* hexagonal TaWTe4 (P-6m2, no. 187), (0001) biaxial strain, ε = -3%: rev-vdW-DF2 εzz (z normal to the (0001) plane) 1.553 %
* trigonal MgCd2O3 (P-3m1, no. 164), (0001) biaxial strain, ε = -1%: DFT (PBE) εzz (z normal to the (0001) plane) 0.773 %
* beta-quartz SiO2, (0001) biaxial strain, ε = -1.2%: DFT (PBE) εzz (z normal to the (0001) plane) 1.408 %
* trigonal GeSi9C2 (P3m1, no. 156), (0001) biaxial strain, ε = +1.5%: DFT (PBE) εzz (z normal to the (0001) plane) -0.570 %
* rhombohedral Co3Mn2S2 (R-3m, no. 166), (0001) biaxial strain, ε = -3%: DFT (PBEsol) εzz (z normal to the (0001) plane) 2.372 %
* trigonal NbWMo (P3m1, no. 156), (0001) biaxial strain, ε = -3%: DFT (PBEsol) εzz (z normal to the (0001) plane) 3.797 %
* rhombohedral HfTa2WC4 (R3m, no. 160), (0001) biaxial strain, ε = -2%: r2SCAN meta-GGA εzz (z normal to the (0001) plane) 1.375 %
* rhombohedral Ag5As (R32, no. 155), (0001) biaxial strain, ε = -1.6%: DFT (PBEsol) εzz (z normal to the (0001) plane) 1.748 %
* trigonal CdZn2O3 (P3m1, no. 156), (0001) biaxial strain, ε = -1%: DFT (PBE) εzz (z normal to the (0001) plane) 0.898 %
* rhombohedral Hf2Zr2CN3 (R-3m, no. 166), (0001) biaxial strain, ε = +3%: DFT (PBE) εzz (z normal to the (0001) plane) -2.049 %
* Be2Hf2AlSb (P-6m2), +1.6% biaxial strain in the (0001) plane: DFT-LDA εzz (z normal to the (0001) plane) -1.540 %
* rhombohedral Co2Pd2Mn (R3m, no. 160), (0001) biaxial strain, ε = +2.4%: DFT (PBEsol) εzz (z normal to the (0001) plane) -1.686 %